r2SCAN+U run on NiO8P2Sr2 [P21/c] finished: bulk elastic modulus = 77 GPa
r2SCAN shifted to the HSE06 gap run on F7GdHf [P21] finished: long-wavelength refractive index = 1.46, optical permittivity ε_opt = 2.12, index of refraction at 589 nm = 1.46, long-wavelength refractive-index anisotropy = 0.011, optical birefringence at 589 nm = 0.012, Abbe number = 110
DFT-r2SCAN run on Zn2SiO4-V [Imma] finished: bulk elastic modulus = 189 GPa
r2SCAN+rVV10 run on Ca2PbAlF9 [P-1] finished: effective electron mass at 8° to the [1−10] direction = 1.1 m₀, effective electron mass at 8° to the [110] direction = 1.3 m₀
DFT-r2SCAN run on BaCa2O5Ru [Immm] finished: average spin moment per Ru atom including induced moments = 1.97 μ_B
r2SCAN+rVV10 run on La5PS4 [I4/mmm] finished: imaginary dielectric function ε2 (interband only) at 3 eV = 3.4, imaginary dielectric function ε2 (interband only) at 5 eV = 4.9
DFT-r2SCAN run on BiSc6Se3Si2 [C2/m] finished: optical reflectivity R at 450 nm = 39 %, optical reflectivity R at 550 nm = 39 %, optical reflectivity R at 633 nm = 43 %, optical reflectivity R at 650 nm = 44 %
DFT-r2SCAN run on Pd5SbTi6 [Cmmm] finished: V/N = 16.1 Å^3/atom
DFT-r2SCAN run on BeHNa2P [P21/m] finished: hull distance = 32 meV atom⁻¹, atomization energy per atom = 2.77 eV atom⁻¹, D_calc = 1.76 g/cm³
DFT-r2SCAN run on V5Cr4Ga [P4/mmm] finished: mean atoms-in-molecules (AIM) charge on V = 0.50 e, mean atoms-in-molecules (AIM) charge on Cr = -0.42 e, mean atoms-in-molecules (AIM) charge on Ga = -0.81 e
DFT-r2SCAN run on Al2Nb5Sb [I4/mcm] finished: V/N = 17.9 Å^3/atom
r2SCAN+rVV10 run on TlScIn2Br6 [R-3] finished: nearest-neighbour Sc–Br distance = 2.64 Å, nearest-neighbour In–Br distance = 3.22 Å, nearest-neighbour Tl–Br distance = 3.25 Å